[r²SCAN] HfTa3C4 (Cmmm, No. 65): incompressibility = 317 GPa
[r²SCAN] Cs2CaH4 (I4/mmm, No. 139): formation energy = -0.45 eV atom⁻¹
[r²SCAN] Heusler Co2MnSb, (331)-oriented surface: surface energy σ = 1.83 J m-2
[r²SCAN] β-YAl3, (0001)-oriented surface: surface energy σ = 1.33 J m-2
[r²SCAN+rVV10] Zr3SiN (Cmcm, No. 63), (132)-oriented surface: surface energy σ = 2.37 J m-2
[r²SCAN] KNaPrNbO5 (P4/nmm), (112) surface: surface energy σ = 0.72 J m-2
[RPBE] Cu23Ag17 (P1, No. 1), (010)-oriented surface: surface energy σ = 0.74 J m-2
[a hydrogen-like model (on r²SCAN+rVV10's band mass)] CdIn4As4S (R3m, No. 160), interstitial H (remark: a hydrogen-like estimate): deepest defect energy level (above the VBM or below the CBM, whichever is closer) = 0.00 eV, donor transition level below the conduction band minimum = 0.00 eV
[r²SCANh] Al31Ge16BS16 (P2): formation energy = -0.49 eV atom⁻¹
[r²SCAN+rVV10] CdAlSbTe (R3m, No. 160): mass per unit volume = 5.09 g/cm³, energy relative to the most stable decomposition products = 15 meV atom⁻¹, atomisation energy per atom = 2.94 eV atom⁻¹
[r²SCAN] YNi2Si2 (I4/mmm, No. 139), (105)-oriented surface, ISPIN = 1: surface energy σ = 1.77 J m-2
[r²SCANh] BaAu2SiSe4 (I222, No. 23): calculated band gap = 1.66 eV